Computed values

orthorhombic Ba2SnTeS6 (Pmn2_1) / HSEsol (remark: doubtful: it includes the strain energy of another functional's geometry) / alloy formation enthalpy from the Pnma parent compounds BaTeS3 and BaSnS3 53.55 meV per atom